Calculations on Dy4O5S [P2/m] with DFT-r2SCAN yield a V/N of 16 Å^3/atom.
With DFT-HSE06, we obtain for tetragonal lutetium digermanate an E_form of -2.7 eV/atom.
With r²SCAN+U, we obtain for Y3Bi5O12 [P212121] a magnetic moment per atom of 0.0 μ_B/atom.
Calculations on Al2TeS2 [I41md] with r²SCAN+rVV10 yield a magnetic moment per atom of 0.0 μ_B/atom.
With r²SCAN+rVV10, we obtain for K2AgTaTe2Se2 [Fdd2] a V/N of 34 Å^3/atom.
With DFT-HSE06, we obtain for cadmium monoxide (CdO) [F-43m] a calculated electronic band gap of 1.0 eV. Experiment gives CdO (phase not stated) a band gap of 0.84 eV (low-temperature data where available).
Calculations on a neutral N vacancy in BeThN2 [Pnma] with DFT-r2SCAN yield a ΔM_tot per vacancy of 0.00 Bohr magnetons.
With DFT-r2SCAN, we obtain for the (110) surface of ZnMn3Al8O16 [P-4m2] (remark: on (110), next to Al and O) a r2SCAN H2(g) dissociative chemisorption barrier of 0.76 eV and an E_TS for H2 dissociation in r2SCAN of 0.76 eV.
With DFT-r2SCAN, we obtain for the (120) facet of HfZr2S [P42/n] a surface energy per unit area of 1.7 J/m².
Calculations on the (0001) facet of Cu2ReCl6 [R-3] (slab: large) with DFT-r2SCAN yield a ΔE_ads(CO) at the r²SCAN level of -0.74 eV.
With DFT-r2SCAN, we obtain for the (0001) facet of RbAc6P5Te2 [R-3m] (remark: may be polar) a surface energy per unit area of 0.9 J/m².
With RPBE, we obtain for the (11-21) facet of NbMnSi [P-62m] (remark: on the MnSi side of (11−21), next to Mn and Nb) a DFT-RPBE energy of side-by-side N2 dissociation products of -3.19 eV.